Relaxed structures from a DFT study of a free-standing (100) film of 6 cation layers cut from non-polar orthorhombic (Pbcn) HfO2; indexed on a 4.9 × 5.7 × 5.2 Å cell, bare

They can include metastable forms, forms that only their symmetry keeps from distorting, and reference structures, such as a clean host or a free molecule. Many lattices were held, and may come from another functional. Learned potentials proposed many of the starting structures, and made any amorphous part.

A film (12 Hf and 24 O atoms), relaxed in r2SCAN+rVV10:
36
Lattice="5.2045 0 0 0 5.7082 0 0 0 28.1" pbc="T T F"
O 2.868 0.751 7.012
O 2.334 3.605 7.011
Hf 3.437 2.382 8.036
Hf 1.765 5.236 8.036
O 0.077 0.518 8.82
O 5.124 3.372 8.82
O 2.558 1.159 9.472
O 2.644 4.013 9.472
Hf 0.991 2.297 10.255
Hf 4.211 5.151 10.255
O 4.871 1.212 11.291
O 0.331 4.066 11.291
O 2.257 2.483 11.904
O 2.944 5.337 11.904
Hf 3.627 1.415 12.942
Hf 1.576 4.269 12.942
O 5.156 2.62 13.79
O 0.046 5.474 13.789
O 2.554 0.233 14.313
O 2.648 3.087 14.313
Hf 1.024 1.438 15.161
Hf 4.178 4.292 15.161
O 4.86 0.37 16.198
O 0.343 3.225 16.198
O 2.269 1.641 16.812
O 2.934 4.495 16.812
Hf 3.594 0.556 17.847
Hf 1.609 3.41 17.847
O 5.16 1.697 18.629
O 0.043 4.551 18.629
O 2.679 2.333 19.283
O 2.524 5.187 19.283
Hf 0.837 0.476 20.065
Hf 4.366 3.33 20.065
O 0.266 2.107 21.089
O 4.937 4.961 21.089
